Simulation summary

At the transition-state theory on ωB97M-V//r2SCAN+rVV10 level, MoO2Cl2 adsorbed on a full inhibitor layer of methanesulfonic acid (bound by MeSO3H + OH* → CH3SO3* + H2O; 3.4 per nm²) on a-SiO₂ (4.1 OH/nm²) (supercell area 1.45 nm², p_gas = 10 Pa) (remark: not checked against measurements; one patch of a glass that a learned potential made; the slab has a lower form; with estimated vibrations) shows a log10 of the fractional coverage of physisorbed or chemisorbed intact molecules in equilibrium with the gas at 400 °C, not counting reactions of -8.3.

At the HSE06 on r2SCAN+rVV10 geometries level, a 3-layer stack of GaSe in AbbA BccB AbbA stacking (anion positions in capital letters, lowest atomic plane first) (remark: not checked against measurements) shows a site-averaged electrostatic potential difference φ_2 − φ_1 (layers indexed bottom to top) of -8.1 mV and a site-averaged electrostatic potential difference φ_3 − φ_2 (layers indexed bottom to top) of 8.1 mV.

According to optB88-vdW//rev-vdW-DF2, the reaction Me-amd* + HI* → HMe-amd* + I* on Ir(111) (HMe-amd: N,N'-dimethylacetamidine, Me-amd: N,N'-dimethylacetamidinate) (remark: not checked against measurements) has a reaction energy for separately adsorbed reactants and products of -1.51 eV.

According to ωB97X-D3(BJ), gaseous AlClI (name: chloroiodoaluminium) has a harmonic wavenumber of normal mode 1 of 3 in order of increasing frequency of 110 cm^-1, a harmonic wavenumber of normal mode 2 of 3 in order of increasing frequency of 348 cm^-1 and a harmonic wavenumber of normal mode 3 of 3 in order of increasing frequency of 541 cm^-1.